Calculated properties

When an Al atom (bonded to 3 N of the surface) of reacted AlMe3 (split into Al (on N) and 3 × CH3 (on Si)) on bare β-Si3N4(0001) (coverage 0.67 per nm²) is calculated with r²SCAN ΔSCF on r²SCAN+rVV10 geometries (remark: not checked against measurements; the surface is metastable, as it has a lower form; other products may be lower), the core-level Al 2p3/2 binding-energy shift (relative to Al bonded to 3 C in gaseous AlMe3) is 0.98 eV, the initial-state part of the Al 2p3/2 shift (relative to Al bonded to 3 C in gaseous AlMe3) is 2.72 eV and the final-state (screening) part of the Al 2p3/2 shift (relative to Al bonded to 3 C in gaseous AlMe3) is -1.74 eV.
We ran transition-state theory on HSE06-D3(BJ)//r²SCAN+rVV10 on the reaction O-H* + WCl5 → O-WCl4* + HCl on methylated amorphous SiO2 as a model for SiOCH, with 2.8 Si–CH3 nm⁻² and 1.4 OH nm⁻² (1.45 nm² surface unit cell, gas-phase pressure of 10 Pa) (remark: r2SCAN+rVV10 missed its lab check on sticking probabilities; one patch of a glass that a learned potential made; the slab may have a lower form) and found that its log10 of the net rate per site in s⁻¹, ignoring competing reactions (150 °C) is 3.6, its log10 of the net rate per site in s⁻¹, ignoring competing reactions (250 °C) is 2.8, its log10 of the net rate per site in s⁻¹, ignoring competing reactions (350 °C) is 2.1 and its log10 of the net rate per site in s⁻¹, ignoring competing reactions (450 °C) is 1.7.
We ran ωB97M-V/SMD//B3LYP-D4 on the transition state of the first step in aqueous-phase In-P cleavage of the InP model compound In(OH)2(H2O)-PH2 by H2O (1 further explicit water, in pure water, hydrolysis; at this point: 3 H transfers) and found that its In-P Wiberg bond order (bond to the leaving group) is 0.69, its intrinsic atomic orbital charge on the central In is 1.44 e and its intrinsic atomic orbital charge on the leaving P is -0.08 e.
When an O vacancy (charge 0; 1.3 Å into the amorphous InGaZnO4 from the interface; nearest its centre are Ga at 1.5 Å, In at 1.6 Å and O at 2.7 Å) in a stack of amorphous SiO2 on an amorphous InGaZnO4 substrate is calculated with PBEsol on HSE06 geometries (remark: atoms' shifts narrowly missed their lab check; one small model of the interface; includes a wider rearrangement of the stack), the initial-state O 1s binding-energy shift caused by the defect (one atom 3.0 Å from the defect's centre, the 2nd highest in value of 3 sorts there) is -0.04 eV, the initial-state O 1s binding-energy shift caused by the defect (one atom 3.0 Å from the defect's centre, the highest in value of 3 sorts there) is 0.14 eV, the initial-state O 1s binding-energy shift caused by the defect (one atom 3.1 Å from the defect's centre, the lower in value of 2 sorts there) is -0.31 eV, the initial-state O 1s binding-energy shift caused by the defect (one atom 3.1 Å from the defect's centre, the higher in value of 2 sorts there) is -0.05 eV, the initial-state Zn 2p binding-energy shift caused by the defect (one atom 3.3 Å from the defect's centre) is -0.03 eV and the initial-state In 3d binding-energy shift caused by the defect (one atom 3.3 Å from the defect's centre) is 0.48 eV.